Calculations on Mg4La4CdAg3In4 in #215 with PBEsol yield a formation energy of -0.38 eV per atom.
With r²SCAN, we obtain for Nb3Ga4 in #71 a formation energy of -0.26 eV per atom.
With MACE-MPA-0 (machine-learned potential), we obtain for NaGaCl3Br in Cm (Cm order with 44% unlike pairs) (remark: doubtful: it relaxed to a cell whose proportions differ from the given one's by over 8%) a formation energy of -1.46 eV per atom.
Calculations on ZrPdAuTl in #216 with r²SCAN yield a formation energy of -0.41 eV per atom.
Calculations on Zn4SiGeO8 in #12 with PBEsol yield a formation energy of -1.82 eV per atom.
Calculations on U2Rh2In in #127 with r²SCAN (remark: doubtful) yield a formation energy of -0.57 eV per atom.
Calculations on Sc8AsP3Te4 in R-3m with HSE06 yield a formation energy of -1.57 eV per atom.
With PBEsol, we obtain for Mn2IrNi3Ga2 in #115 (remark: doubtful: it relaxed to a cell whose proportions differ from the given one's by over 8%) a formation energy of -0.28 eV per atom.
With N12, we obtain for Co3FeNi2 in #156 (remark: doubtful: it includes the strain energy of another functional's geometry) a formation energy of 0.03 eV per atom.
Calculations on W2Ru7Pt in P3m1 with LDA (remark: doubtful: it includes the strain energy of another functional's geometry) yield a formation energy of 0.02 eV per atom.
Calculations on HgZn4S2Se3 in #160 with vdW-DF-cx (remark: doubtful: it includes the strain energy of another functional's geometry) yield a formation energy of -0.58 eV per atom.
With RPA@r2SCAN, we obtain for NaCaScF6 in #143 a formation energy of -3.89 eV per atom.
Calculations on Ag2HfSO6 in #225 with PBEsol (remark: doubtful: two programs disagree under PBEsol) yield a formation energy of -1.27 eV per atom.
Calculations on CuSnS3 in #11 with MS0 (remark: doubtful: it includes the strain energy of another functional's geometry) yield a formation energy of -0.19 eV per atom.
With LDA, we obtain for Pb3P2O8 in #12 (remark: doubtful: it includes the strain energy of another functional's geometry) a formation energy of -2.26 eV per atom. Experiment gives Pb3P2O8 (C2/c) a formation enthalpy of -2594 kJ/mol (298.15 K).
With PET-OMat-S (machine-learned potential), we obtain for Ti8NiCu3 in #123 a formation energy of -0.17 eV per atom.
Calculations on Ir6Cu3AlIn2 in #12 with HSE06 (remark: doubtful: it includes the strain energy of another functional's geometry) yield a formation energy of -0.01 eV per atom.
With HSE06, we obtain for NaHTe in P21/m a formation energy of -0.45 eV per atom.
With rev-vdW-DF2, we obtain for VCu in Pm-3m a formation energy of 0.30 eV per atom.
Calculations on HfPd2Cu in #123 with r²SCAN yield a formation energy of -0.59 eV per atom.
Calculations on SrNiAl2 in #63 with PBEsol yield a formation energy of -0.42 eV per atom.
Calculations on Hf4CoSe8 in #12 with PET-OMat-S (machine-learned potential) yield a formation energy of -1.16 eV per atom.
With PBEsol, we obtain for Mg2Y3Ga in P-3m1 a formation energy of -0.28 eV per atom.
Calculations on Sr4Ga3Ge in #25 with LAK (remark: doubtful: it includes the strain energy of another functional's geometry) yield a formation energy of -0.49 eV per atom.